DFT results

compound; case; method; remark; adsorption energy (negative if bound) [eV]
adsorbed BCl2 on alpha-cristobalite SiO2(101), 4.9 single SiOH/nm²; molecular adsorption, coverage 0.61 nm⁻²; HSE06-D3//r²SCAN+rVV10; "the same calculation in r2SCAN+rVV10 missed its lab check; at best metastable, as a reacted form is lower in r2SCAN+rVV10"; -0.85